YLaSi2O7 (C2) by GGA-PBEsol → shear modulus (Hill average) 45.43 GPa, Young's modulus (Hill average) 121.9 GPa, Poisson's ratio (Hill average) 0.341, longitudinal speed of sound in a polycrystal 6.553 km/s, transverse speed of sound in a polycrystal 3.219 km/s
NbMoReWS8 (Pmm2) by r²SCAN+rVV10 → calculated band gap 0.00 eV
Pt3Ni3Al2 (Pmmm), (001) in-plane biaxial strain of +1.6% by PET-OMat-S (machine-learned potential) → energy relative to the unstrained cell 4.812 meV/atom, mean in-plane stress, positive in tension 3.531 GPa
Al3Ga2P4As (R3m) by LDA → mean electron mass 0.35 m_e